DFT results

Crystal & Space group & Case & Method & Remark & Result \\
\hline
Fe3 Pd2 & I4/mmm & - & DFT (r2SCAN) & - & density of states within about 0.4 eV of the Fermi level 0.634 states/eV per atom; spin polarisation near the Fermi level -61.51 %; highest zone-centre vibration of the computed cell 286.5 cm⁻¹; largest spin moment on one atom 3.164 μB \\
Fe1 Ga2 Mn1 & P4/mmm & - & DFT (r2SCAN) & - & density of states within about 0.4 eV of the Fermi level 0.462 states/eV per atom; spin polarisation near the Fermi level -9.82 %; largest spin moment on one atom 3.416 μB \\
Ag1 Al2 Au1 & P4mm & - & DFT (r2SCAN) & - & density of states within about 0.4 eV of the Fermi level 0.255 states/eV per atom; highest zone-centre vibration of the computed cell 315.7 cm⁻¹ \\
N2 Ti3 Zr1 & Imma & at 8 GPa & hybrid DFT (HSE06) & - & density of states within about 0.4 eV of the Fermi level 0.343 states/eV per atom \\
Sr6Ir3ZnCd2 & Cm & - & hybrid DFT (HSE06) & - & density of states within about 0.4 eV of the Fermi level 0.523 states/eV per atom; energy of mixing from Sr2IrZn and Sr2IrCd in the R3m structure -2.318 meV/atom \\
Nb4 S5 Se3 & Cm & - & rev-vdW-DF2 & - & density of states within about 0.4 eV of the Fermi level 0.542 states/eV per atom \\
Bi1 Co4 In4 Sb3 & P-43m & +2% uniaxial strain along [110], other dimensions held & OFR2 & - & density of states within about 0.4 eV of the Fermi level 0.810 states/eV per atom \\
Ag3 Au2 Sn1 & C2 & - & r²SCAN-L & - & density of states within about 0.4 eV of the Fermi level 0.275 states/eV per atom; energy of mixing from Au5Sn and Ag5Sn in the R32 structure -36.60 meV/atom \\
Au1 Cu1 In4 Sc6 & I4/mmm & - & HSE12 & - & density of states within about 0.4 eV of the Fermi level 0.394 states/eV per atom; energy of mixing from Sc3AuIn2 and Sc3CuIn2 in the P4/mmm structure -4.922 meV/atom \\
In2 Pd1 & Fm-3m & - & MS2 & doubtful & density of states within about 0.4 eV of the Fermi level 0.334 states/eV per atom \\
Mo2 Si8 Ti1 W1 & P4/mmm & - & hybrid DFT (HSE06) & - & density of states within about 0.4 eV of the Fermi level 0.168 states/eV per atom; shear modulus (Hill average) 173.7 GPa; Young's modulus (Hill average) 407.9 GPa; elastic constant C11 362.6 GPa; elastic constant C12 152.9 GPa; elastic constant C13 97.05 GPa \\
In1 O6 Sc3 Y2 & C2/m & - & hybrid DFT (HSE06) & - & density of states within about 0.4 eV of the Fermi level 0.257 states/eV per atom; highest zone-centre vibration of the computed cell 644.4 cm⁻¹; energy of mixing from YScO2 and InScO2 in the R-3m structure 21.75 meV/atom \\
Ge2 La1 Mn1 Ni1 & F222 & - & DFT (PBEsol) & - & density of states within about 0.4 eV of the Fermi level 0.715 states/eV per atom; spin polarisation near the Fermi level 1.47 %; highest zone-centre vibration of the computed cell 277.2 cm⁻¹; largest spin moment on one atom 3.026 μB \\
P2 Se1 Ta2 Te1 & C2 & - & DFT (PBEsol) & doubtful: it relaxed to a cell whose proportions differ from the given one's by over 8% & density of states within about 0.4 eV of the Fermi level 0.448 states/eV per atom; highest zone-centre vibration of the computed cell 356.2 cm⁻¹; energy of mixing from TaPSe and TaPTe in the Immm structure 28.38 meV/atom \\
Co1 Hf2 & I4/mcm & - & DFT (r2SCAN) & - & density of states within about 0.4 eV of the Fermi level 0.918 states/eV per atom; highest zone-centre vibration of the computed cell 243.2 cm⁻¹ \\
Mo1 Nb2 S4 Se4 W1 & Pmm2 & - & DFT-LDA & - & density of states within about 0.4 eV of the Fermi level 0.469 states/eV per atom \\